Calculated properties

r2SCAN+rVV10 shifted to the HSE06 gap predicts that Cl6 Pb1 Rb2 Zn1 (space group R$\bar{3}$) has an onset of direct absorption at 1 per μm of 4.51 eV, a calculated onset above band gap of 0.71 eV, an onset of direct absorption at 10 per μm of 4.52 eV, a direct absorption at 589 nm of 0.00 per μm and an efficiency of an ideal solar cell 0.5 μm thick by direct absorption of 0.0 %.